Simulation summary

With SevenNet-0 (machine-learned potential), we obtain for Ga₂YZn (space group #123) a minimum optical phonon frequency ω_min at the Γ point (imaginary modes negative) of 19.75 cm⁻¹. Calculations on CuNb₅ (space group #65) with DFT-HSE06 yield a mean density of states in a window of roughly ±0.2 eV centred on E_F of 0.635 states/eV per atom, a Hill shear modulus of 43.24 GPa, a Young's modulus (Voigt–Reuss–Hill average) of 120.0 GPa, a Poisson's ratio (Voigt–Reuss–Hill average) of 0.387, a v_L (polycrystal) of 5.236 km/s and a polycrystalline transverse sound velocity of 2.246 km/s. Calculations on GaNbZn₂ (space group #123) (-0.75% [100] uniaxial strain) with DFT-HSE06 yield a mean density of states in a window of roughly ±0.2 eV centred on E_F of 0.180 states/eV per atom, an average v_F of 8.628 10⁵ m/s, a strain energy per atom of 0.518 meV/atom and a uniaxial tensile stress (negative in compression) of -1.514 GPa. With MS2, we obtain for ordered Sr₀.₅Ba₀.₅Se₀.₅Te₀.₅ (space group #160) (remark: doubtful: it includes the strain energy of another functional's geometry) a formation energy per atom of -2.03 eV per atom. With N12-SX, we obtain for BeHg₃Te₄ (space group #115) a computed smallest valence-to-conduction band gap at the same k-point of 0.519 eV. With HISS, we obtain for Co4CuAgAl2 (space group Cmmm) a total magnetic moment per atom of 0.91 Bohr magnetons per atom. With EAM (force field), we obtain for AgAu2Cu2 (space group C2/m) (remark: doubtful: it relaxed to a cell whose proportions differ from the given one's by over 8%) a mean atomic volume of 15.1 Å3/atom. Calculations on Na₂Te₄TiTl₂ (space group #21) with TM (remark: doubtful) yield an average electron effective mass of 1.68 m0. With SevenNet-0 (machine-learned potential), we obtain for AsCdLaO (space group #129) a bulk modulus B_0 of 61 GPa. Calculations on MnV₂ (space group #139) ((110) biaxial strain, ε = -1.5%) with DFT-r2SCAN yield a mean atomic volume of 11.9 Å3/atom. Calculations on AlRuSc₂ (space group #123) (at 1.5 gigapascals) with AM05 yield a mean atomic volume of 17.2 Å3/atom. With HSE12, we obtain for RhAuSn2 (space group P-3m1) (on the lattice of NiAuSn2) a computed bandgap energy of 0.00 eV.